First-principles data

Within r2SCANh, TiSn$_{7}$O$_{8}$(SO$_{4}$)$_{8}$ (P$\bar{1}$, #2) is found to have a net moment of 0.00 μB per atom.
YZr$_{4}$N$_{4}$ (I4/m, #87) was studied in r2SCAN, where its net moment equals 0.00 μB per atom.
Ru2Pt3 (R-3m) was studied in r2SCAN, where its bulk modulus equals 289 GPa.
Within r2SCAN+D4, a (311)-oriented BiS$_{2}$ surface (C2/m, #12) is found to have a surface energy of 0.45 J/m².
a (111)-oriented CeNiRh$_{2}$B surface (P4mm, #99) was studied in the study of adsorption in HSE06+D4 (starting from r2SCAN's structures), where its adsorption energy of O by HSE06+D4 equals -1.52 eV, its adsorption energy of N by HSE06+D4 equals -1.76 eV and its adsorption energy of N less that of O by HSE06+D4 equals -0.24 eV.
Within r2SCAN, Heusler Co$_{2}$NbAl (face: (1 0 0)) is found to have a surface energy of the lowest termination of (100) of 2.54 J/m².
Sn$_{3}$S$_{4}$ (C2/m, #12) was studied in HSE06, where its calculated band gap equals 0.74 eV.
Within r2SCAN+rVV10, Hg$_{2}$GeSe$_{4}$ (I$\bar{4}$, #82) (remark: with most of the surface rearranged) is found to have an elongation of the equilibrium shape of 1, a flatness of the equilibrium shape of 1.24, a share of the equilibrium shape on its main form of face of 19 %, a mean surface energy of the equilibrium shape of 0.48 J/m², a formation energy of a 5 nm particle of -0.188 eV per atom and a sphericity of the equilibrium shape of 0.95.
Within r2SCAN+rVV10, alpha-K$_{2}$ZnBr$_{4}$ is found to have a density of 3.44 g/cm³, an energy above competing phases of -17 meV/atom and a cohesive energy of 2.95 eV/atom.
Within r2SCAN, AlB2-type MgB2 (P6/mmm) is found to have an elongation of the equilibrium shape of 1, a flatness of the equilibrium shape of 1.13, a share of the equilibrium shape on its main form of face of 46 %, a mean surface energy of the equilibrium shape of 1.97 J/m², a formation energy of a 5 nm particle of -0.035 eV per atom and a sphericity of the equilibrium shape of 0.96.
Within r2SCAN+rVV10, CsZnBi (P-6m2) is found to have a net moment of 0.00 μB per atom.
SrZn$_{2}$N$_{2}$ (P$\bar{3}$m1, #164) was studied in r2SCAN, where its energy of the cheapest swap of two unlike atoms equals 3.48 eV.
Within r2SCAN+rVV10, the (10-11) surface of Tl (P63/mmc) is found to have a work function of 3.76 eV. When Tl (hcp, P63/mmc) is measured, the work function is 3.76 eV (photoelectric).
Within r2SCAN, HoGa$_{2}$ (P6/mmm, #191) is found to have a density of 8.26 g/cm³, an energy above competing phases of -69 meV/atom and a states at Fermi level of 0.35 per eV per atom.
TiTaB$_{4}$ (P6/mmm, #191) was studied in r2SCAN, where its bulk modulus equals 288 GPa.
C$_{6}$O$_{3}$N$_{6}$ (P2$_{1}$, #4) was studied in r2SCAN+rVV10, where its density equals 1.81 g/cm³, its energy above competing phases equals 736 meV/atom and its cohesive energy equals 5.27 eV/atom.